LaAuCo2 [R3m] | r2SCAN meta-GGA (remark: without LO-TO splitting) | highest Γ-point phonon frequency 261 cm^-1